DFT results

r²SCAN+rVV10 run on (100) face of MgO with no preadsorbed species, etch step SF4(g) → F (on 1 Mg) + SF3 (on 2 Mg and 1 O), with the surface's Mg-O parted (SF4 breaking its S-F bond), cell area 1.41 nm² (remark: the adsorbed state is a chemically bound adduct; the path starts from an adduct) finished: ZPE correction to E_ads (before reaction) = 0.01 eV
r²SCAN+rVV10 run on monoclinic HfO₂(1̄11) bearing 2.3 terminal OH and 2.3 bridging OH per nm² (hydroxylated), reaction O-H* + SiI4 → O-SiI3* + HI (first ligand exchange), cell area 1.31 nm² (remark: includes a rearrangement of the surface; the reference surface relaxed to a lower form; the surface rearranged as it relaxed) finished: ZPE correction to E_ads (before reaction) = -0.01 eV
r²SCAN+rVV10 run on amorphous Si₂N₂O surface with 1.7 NH₂/nm², 3.4 OH/nm² and 3.4 NH/nm², etch step (*NH)2(*O)Si(OH) + HF(g) → (*NH)2SiF(OH) + *OH (HF breaking the Si-O back bond, with a neighbouring group of the surface as the proton's relay), fourfold-coordinated Si, initially 1.62/1.66 Å from its O neighbors and 1.70/1.73 Å from its N neighbors, 1.66 Å bond dissociates, 1.18 nm² simulation cell (remark: one patch of a glass that a learned potential made; one site of one small amorphous model; the surface is metastable, as it has a lower form) finished: ZPE correction to E_ads (before reaction) = 0.05 eV
r²SCAN+rVV10 run on Y₂O₃(111) (bixbyite), fluorinated with 9.3 F atoms per nm², etch step *YF2 + HF(g) → *YF2-F + H (on 1 O) (HF splitting its H-F bond), before the step the site Y has bonds of 2.20, 2.22, 2.28 and 2.33 (to O) and 2.29 and 2.38 Å (to F), 1.94 nm² slab cell (remark: the surface has many forms, and lower ones may exist) finished: ZPE correction to E_ads (before reaction) = 0.09 eV, zero-point term in the energy of reaction, referenced to the separated reactants = 0.10 eV
r²SCAN+rVV10 run on a-InGaZnO₄ with 6.9 OH/nm², reaction O-SnBr3* + H2O → O-SnBr2(OH)* + HBr (co-reactant's ligand exchange; following O-H* + SnBr4 → O-SnBr3* + HBr; the grafted Sn is bonded to three O of the surface), 1.16 nm² supercell (remark: one patch of a glass that a learned potential made) finished: ΔZPE_ads before reaction = 0.10 eV
r²SCAN+rVV10 run on α-cristobalite SiO₂(101) with a single-silanol density of 4.9 nm⁻², reaction O-H* + Sn(iPr)(NMe2)3 → O-Sn(iPr)(NMe2)2* + HNMe2 (first ligand exchange), cell area 1.63 nm² finished: ZPE correction to E_ads (before reaction) = 0.05 eV
r²SCAN+rVV10 run on bare GaAs(110) surface, reaction In(CH3)3(g) → In(CH3)2* + CH3* (dissociative adsorption; In(CH3)2 goes to the As atom and CH3 to the Ga atom) at two bonded surface atoms (bare Ga and bare As), 1.35 nm² supercell finished: ΔZPE_ads before reaction = 0.04 eV, change in the product's energy relative to the separated reactants on including ZPE = 0.06 eV
r²SCAN+rVV10 run on fivefold site on the (011̄2) surface of GaF₃, ligand transfer F* + BCl3 → Cl* + BFCl2, which hands Cl to a top Ga atom (originally bonded to 5 F; already with 2 Cl in place of as many F), 2.01 nm² supercell finished: zero-point energy correction to the pre-reaction adsorption energy = 0.04 eV
r²SCAN+rVV10 run on hydroxylated β-Ga2O3(010), with 5.8 terminal OH and 5.8 bridging OH per nm², reaction O-H* + SiH2Cl2 → O-SiH2Cl* + HCl (first ligand exchange), 1.37 nm² cell (remark: includes a rearrangement of the surface; other bonds change too) finished: ZPE correction to E_ads (before reaction) = 0.07 eV
r²SCAN+rVV10 run on amorphous Si₃N₄ terminated with 4.3 F atoms and 4.3 NH groups per nm², etch step (*N)3SiF + H(g) → (*N)2SiF• + *NH (H• breaking the Si-N back bond, from the N side), initial-state d(Si–F) = 1.58 Å, d(Si–N) = 1.73, 1.77, 1.80 Å, broken bond 1.73 Å, 1.16 nm² surface cell (remark: one patch of a glass that a learned potential made; one site of one small amorphous model; the surface is metastable, as it has a lower form) finished: ZPE correction to E_ads (before reaction) = 0.1 eV